DFT results

compound & space group & case & method & remark & ΔE_sub [eV] \\
\hline
1T-PdTe2 & - & Be atom occupying a Pd lattice site, 1 in 9 & AM05 & doubtful: it includes the strain energy of another functional's geometry & 1.15 \\
titanium rhodium boride Ti2Rh6B & Fm-3m & Nb atom occupying a Ti lattice site, 1 in 8 & PBEsol & - & 0.58 \\
MgCd5S6 & P3m1 & As substituting for S (site 2 of 6), 1 in 18 & PBEsol & - & 2.38 \\
strontium ruthenium oxide Sr2Ru2O7 & I41/amd & Se atom occupying an O lattice site (next to 4 Sr), 1 in 28 & r2SCAN & doubtful & 4.12 \\